compound; space group; case; theory; remark; result
(100) AgCu₂PSe₄ surface; I4̄2m, tetragonal; t_film = 8.6 Å; N12-SX; -; calculated lowest direct bandgap 1.661 eV
TiTaMo2; Cmcm; (010) surface, 8.9 Å film; EAM (force field); -; γ_surf 1.9 J m-2
(100) Ag₂B₂SSe₃ surface; C2, monoclinic; t_film = 13.5 Å; HSE06; -; "average distance from each atom to its closest neighbor 2.108 Å; separation of the film's two opposite outermost atomic planes 13.69 Å; minimum interatomic distance 1.877 Å"
(101) Y₅Sc₄In₄ surface; I4/m, tetragonal; t_film = 8.8 Å; vdW-DF3-opt1; -; work function Φ 3.5 eV
Zr2AuB2; Cmmm; (110) surface, 9.1 Å film; r2SCAN; -; electronic density of states near the Fermi level (within about 0.2 eV) 0.572 states/eV per atom
La4GeP2; Cmcm; -; HSE06; -; calculated band gap 0.0 eV
Rb2MgCl2Br2; I4/mmm; (100) surface, 12.5 Å film; SCAN; -; ionization potential (IP) 6.0 eV
(010) MgCd₅Te₆ surface; Cm, monoclinic; t_film = 6.9 Å; BLYP; -; electron affinity χ 3.4 eV
rock-salt titanium carbide; Fm3̄m, cubic; cadmium dopant on a titanium site, site fraction 1/16; r2SCAN+D3(BJ); -; electronic density of states near the Fermi level (within about 0.4 eV) 0.205 states/eV per atom
InGaF6; R-3; -; r2SCAN; -; calculated lowest direct bandgap 5.595 eV
D024 TiPt₃; P6₃/mmc, hexagonal; tin dopant on a titanium site (site 2 of 2), site fraction 1/8; r2SCAN; -; substitution energy E_sub 2.2 eV
BaMnN3; -; (100) film, about 8 Å thick (on the ordered crystal's own axes), with Tc for the outermost Mn; HISS; -; electronic density of states near the Fermi level (within about 0.2 eV) 0.279 states/eV per atom
KNa₂YCl₆; R3, rhombohedral; neutral sodium vacancy defect (site 1 of 2), supercell size: 30 atoms; PBEsol; -; "total magnetic moment per cell 1 Bohr magnetons; highest spin moment of any atom 0.202 Bohr magnetons"
CdIn2GeO6; R3; neutral Cd vacancy, 40-atom cell; r2SCAN; -; "total magnetic moment per cell 2 Bohr magnetons; highest spin moment of any atom 0.319 Bohr magnetons"
VMnFeAl; F-43m; (110) surface, 6.0 Å film; PBEsol+DMFT; -; calculated band gap 0.0 eV
Ba₂RuFeO₆; Fm3̄m, cubic; manganese dopant on an iron site, site fraction 1/4; r2SCAN; not the ground state; "electronic density of states near the Fermi level (within about 0.4 eV) 0.153 states/eV per atom; spin polarisation near the Fermi level 8.05 %; total magnetic moment per cell 30.14 Bohr magnetons; highest spin moment of any atom 4.001 Bohr magnetons"
SnGeO₃; P2₁/c, monoclinic; 2D slab, 2 layers thick; rVV10; -; hole conductivity effective mass (directional harmonic mean) 1.463 m₀
TaIr; Pmma, orthorhombic; copper dopant on an iridium site (site 1 of 2), site fraction 1/12; HSE06; -; electronic density of states near the Fermi level (within about 0.4 eV) 0.613 states/eV per atom
GaSBr; Pmn2₁, orthorhombic; 2D slab, 2 layers thick; r2SCAN+D3(BJ); -; electron affinity χ 4.1 eV
tin diselenide (SnSe₂); R3̄m, rhombohedral; 2D slab, 2 layers thick; MS-PBEl; -; ionization potential (IP) 6.1 eV
Nb4W3; -; (0001) film, about 13 Å thick ({111} on the underlying cubic axes), with V for the outermost W; PBEsol; -; work function Φ 4.0 eV
ZrSe5; Cmcm; sheet, 2 layers; LDA; -; calculated band gap 0.0 eV
(001) K₂SnBr₄ surface; C2/m, monoclinic; t_film = 15.7 Å; LDA; -; electron affinity χ 3.2 eV
Ga₈Sn; I4/mmm, tetragonal; -; rVV10; doubtful: it includes the strain energy of another functional's geometry; formation enthalpy 0.1 eV atom⁻¹